compound, symmetry, theory, remark, result
InSiTe4TlZn, I222, BEEF-vdW, -, hole effective mass (harmonic mean over directions) 0.550 m_0; largest normal-mode wavenumber at the simulation cell's Brillouin-zone center 329.5 1/cm
As2O2Se2Sr2Te, C2/m, r²SCAN, -, hole effective mass (harmonic mean over directions) 0.264 m_0; largest normal-mode wavenumber at the simulation cell's Brillouin-zone center 694.7 1/cm
BiRuSe, P21/c, r2SCAN+D3(BJ)-ATM, -, hole effective mass (harmonic mean over directions) 0.584 m_0
FLaO2Pb, P21/m, LDA, -, hole effective mass (harmonic mean over directions) 1.258 m_0
LiNbIrGa, F-43m, r²SCAN, -, hole effective mass (harmonic mean over directions) 0.265 m_0
Lu2Sc2S4Br3Cl, Fmm2, rVV10, -, hole effective mass (harmonic mean over directions) 0.603 m_0; VRH shear modulus G 19.81 GPa; modulus of elasticity (Hill average) 48.63 GPa; largest normal-mode wavenumber at the simulation cell's Brillouin-zone center 343.7 1/cm; excess enthalpy over a mechanical mixture of Pmm2 LuScS2Br2 and Pmm2 LuScS2Cl2 3.016 meV atom⁻¹; νH 0.228
Na2PbHgCl6, R3, r²SCAN, -, hole effective mass (harmonic mean over directions) 1.431 m_0; largest normal-mode wavenumber at the simulation cell's Brillouin-zone center 239.7 1/cm
Ca2HgO3, R-3m, PBEsol, -, hole effective mass (harmonic mean over directions) 1.062 m_0; VRH shear modulus G 20.03 GPa; modulus of elasticity (Hill average) 55.94 GPa; C11 129.4 GPa; C12 50.74 GPa
Br2CdCl2Na2, I4/mmm, PBEsol, -, hole effective mass (harmonic mean over directions) 1.475 m_0
ordered CdS0.25Se0.5Te0.25, R3m, MN15-L, -, hole effective mass (harmonic mean over directions) 0.260 m_0
Al2O6W, P-31m, TASK, -, hole effective mass (harmonic mean over directions) 0.834 m_0
ordered Cd0.2Mg0.4Zn0.4Se, R3m, PBEsol, -, hole effective mass (harmonic mean over directions) 0.381 m_0
PbSe2Sr4Te3, Cm, TASK, doubtful, hole effective mass (harmonic mean over directions) 0.309 m_0
NSTa, C2/m, TASK, -, hole effective mass (harmonic mean over directions) 1.232 m_0
lithium indate (LiInO2), I41/amd, MS2, -, hole effective mass (harmonic mean over directions) 0.889 m_0
GaAl4P3As2, R3m, r²SCAN, -, hole effective mass (harmonic mean over directions) 0.296 m_0
Ca3S2Se, P-3m1, MS-B86bl, -, hole effective mass (harmonic mean over directions) 0.573 m_0
BaPb2O3, Immm, r²SCAN, -, hole effective mass (harmonic mean over directions) 0.400 m_0
Al6P5Sb, P3m1, MS-B86bl, -, hole effective mass (harmonic mean over directions) 0.288 m_0
Ca2LaNbO6, R3, r2SCAN+rVV10, -, hole effective mass (harmonic mean over directions) 2.902 m_0
Al3As4GaIn2P2, Cm, r²SCAN, -, hole effective mass (harmonic mean over directions) 0.217 m_0; excess enthalpy over a mechanical mixture of P3m1 InAl2As2P and P3m1 InGa2As2P -2.387 meV atom⁻¹
Cd2HgTe6Zn3, P3m1, PBEsol, -, hole effective mass (harmonic mean over directions) 0.132 m_0; VRH shear modulus G 17.70 GPa; modulus of elasticity (Hill average) 46.91 GPa; C11 68.51 GPa; C12 34.26 GPa
AuCNS, Pnnm, HISS, doubtful, hole effective mass (harmonic mean over directions) 0.626 m_0
Mg3Se5TeZn3, P3m1, PBEsol, -, hole effective mass (harmonic mean over directions) 0.420 m_0; VRH shear modulus G 18.97 GPa; modulus of elasticity (Hill average) 50.72 GPa; C11 82.02 GPa; C12 37.09 GPa